Calculated properties

- dissociation of adsorbed O2 into 2 O adatoms on Rh(111) with CO preadsorbed at 9.9 nm⁻², 1.01 nm² cell: r²SCAN+rVV10//rev-vdW-DF2 (remark: the same calculation in rev-vdW-DF2 missed its lab check on clean surfaces' barriers; any barrier to entering the layer is left out; the slab's lower magnetic state isn't used) apparent activation barrier, referenced to the gas-phase reactant -0.82 eV
- reaction H2* → 2 H* on Ru/Si-terminated CsCl-type RuSi(110) precovered with 8.2 Cl per nm², 0.97 nm² cell: rev-vdW-DF2 (remark: this method missed its lab check on clean surfaces' barriers; the layer has a lower arrangement that the search missed; the surface itself rearranges; the search may have missed a lower arrangement of the layer) apparent activation barrier, referenced to the gas-phase reactant 0.56 eV, transition-state energy relative to that on the clean surface, both referenced to the gas phase 0.82 eV
- the reaction SiH(CH3)3* → Si(CH3)3* + H* on Mo(110) precovered with 5.3 I per nm², 1.12 nm² cell: rev-vdW-DF2 (remark: this method missed its lab check on clean surfaces' barriers; any barrier to entering the layer is left out) apparent activation barrier, referenced to the gas-phase reactant 0.26 eV
- the reaction SiH4* → SiH3* + H* on Si-terminated Mo3Si(110) precovered with 17.7 O per nm², 1.35 nm² cell: r²SCAN+rVV10//rev-vdW-DF2 (remark: the same calculation in rev-vdW-DF2 missed its lab check on clean surfaces' barriers; the layer has a lower arrangement that the search missed; the surface itself rearranges; the layer rearranges into a lower form than its reference; may include a further rebuilding of the surface; a reactant or product has no intact minimum) apparent activation barrier, referenced to the gas-phase reactant 1.60 eV, transition-state energy relative to that on the clean surface, both referenced to the gas phase 2.89 eV
- the reaction Al(CH3)2Cl* → Al(CH3)2* + Cl* on Al-terminated Al3Ta(110) precovered with 8.6 Cl per nm², 1.4 nm² cell: rev-vdW-DF2 (remark: this method missed its lab check on clean surfaces' barriers; the layer has a lower arrangement that the search missed; the surface itself rearranges; the layer rearranges into a higher form than its reference, and a lower one may exist; may include a further rebuilding of the surface) apparent activation barrier, referenced to the gas-phase reactant 1.61 eV
- the reaction Ru(cymene)(chd)* → Ru(cyclo[CH2CHCHCHCHCH])(cymene)* + H* on Ru(0001) precovered with 5.0 O per nm², 1.59 nm² cell, chd: 1,3-cyclohexadiene, cymene: p-cymene: optB88-vdW//rev-vdW-DF2 (remark: the same calculation in rev-vdW-DF2 missed its lab check on clean surfaces' barriers; any barrier to entering the layer is left out) apparent activation barrier, referenced to the gas-phase reactant -0.69 eV
- the reaction Ir(CH2CHCHCH2)(Cp)* → Ir(CH2CHCCH2)(Cp)* + H* on Ir(111) precovered with 1.9 (Cp) per nm², 1.61 nm² cell: rev-vdW-DF2 (remark: this method missed its lab check on clean surfaces' barriers; the layer has a lower arrangement that the search missed; any barrier to entering the layer is left out) apparent activation barrier, referenced to the gas-phase reactant -0.58 eV
- reaction Cu(hfac)(cod)* → Cu(hfac)* + cod* on Al-terminated θ-CuAl2(001) precovered with 1.6 hfac per nm², 1.83 nm² cell, cod: 1,5-cyclooctadiene, hfac: hexafluoroacetylacetonate: r²SCAN+rVV10//rev-vdW-DF2 (remark: the same calculation in rev-vdW-DF2 missed its lab check on clean surfaces' barriers; the barrier may be far too high, as the path may not begin at the reactant's lowest pose; the surface itself rearranges; the layer rearranges into a higher form than its reference, and a lower one may exist; further bonds break past the saddle) apparent activation barrier, referenced to the gas-phase reactant -1.19 eV
- reaction ScCp2Cl* → Sc(cyclo[CCHCHCHCH])CpCl* + H* on Al/Sc-terminated Al3Sc(111) precovered with 10.3 Sc per nm², 2.03 nm² cell: optB88-vdW//rev-vdW-DF2 (remark: the same calculation in rev-vdW-DF2 missed its lab check on clean surfaces' barriers; the surface itself rearranges) apparent activation barrier, referenced to the gas-phase reactant -3.24 eV
- SiH2I2(ads) → SiH2I(ads) + I(ads) on Si-terminated CoSi2(111), acac-precovered at 3.4 nm⁻², 1.49 nm² cell, acac: acetylacetonate: RPBE//rev-vdW-DF2 (remark: the layer has a lower arrangement that the search missed; the surface itself rearranges; counts from the reactant's rearranged layer; the top may be too high, as its layer is in a higher form than the reactant's; the barrier may be too low, as DFT didn't follow the whole path; a lower path may have been missed) apparent activation barrier, referenced to the gas-phase reactant 2.86 eV
- the reaction Al(N(CH3)2)3* → Al(N(CH3)2)2* + N(CH3)2* on Al-terminated RuAl(100) precovered with 2.5 (Cp) per nm², 1.61 nm² cell: r²SCAN+rVV10//rev-vdW-DF2 (remark: the same calculation in rev-vdW-DF2 missed its lab check on clean surfaces' barriers; any barrier to entering the layer is left out) apparent activation barrier, referenced to the gas-phase reactant 0.01 eV
- the reaction SiH2I2* → SiH2I* + I* on Co/Si-terminated CoSi(100) precovered with 3.4 CH2CHCH2 per nm², 1.17 nm² cell: RPBE//rev-vdW-DF2 (remark: the barrier may be too high, as the path starts above the reactants' lowest state; the layer rearranges into a higher form than its reference, and a lower one may exist) apparent activation barrier, referenced to the gas-phase reactant 1.33 eV, transition-state energy relative to that on the clean surface, both referenced to the gas phase 2.42 eV
- dissociation of adsorbed Si3H8 into adsorbed SiH3SiHSiH3 and H on the I-covered, Si-terminated NbSi2(10-12) surface (5.2 I nm⁻²), 1.53 nm² cell: rev-vdW-DF2 (remark: this method missed its lab check on clean surfaces' barriers; the layer rearranges into a higher form than its reference, and a lower one may exist; any barrier to entering the layer is left out) apparent activation barrier, referenced to the gas-phase reactant -0.16 eV
- CH3CHCH2* scission to CH2CHCH2* + H* on Si-terminated IrSi (011) (axis convention b < a < c) precovered by 5.1 Cl nm⁻², 1.57 nm² cell: rev-vdW-DF2 (remark: this method missed its lab check on clean surfaces' barriers; the layer rearranges into a higher form than its reference, and a lower one may exist; any barrier to entering the layer is left out) apparent activation barrier, referenced to the gas-phase reactant -0.08 eV
- reaction Al(CH3)2Cl* → Al(CH3)Cl* + CH3* on Al/Co-terminated CoAl(110) precovered with 3.3 PF3 per nm², 0.91 nm² cell: rev-vdW-DF2 (remark: this method missed its lab check on clean surfaces' barriers) apparent activation barrier, referenced to the gas-phase reactant -1.09 eV, transition-state energy relative to that on the clean surface, both referenced to the gas phase 0.25 eV
- the reaction SiH2Cl2* → SiH2Cl* + Cl* on Si-terminated TaSi2(10-12) precovered with 15.7 F per nm², 1.53 nm² cell: RPBE//rev-vdW-DF2 (remark: the layer has a lower arrangement that the search missed; the surface itself rearranges; counts from the reactant's rearranged layer; the top may be too high, as its layer is in a higher form than the reactant's; the search may have missed a lower arrangement of the layer; may include a further rebuilding of the surface) apparent activation barrier, referenced to the gas-phase reactant 3.93 eV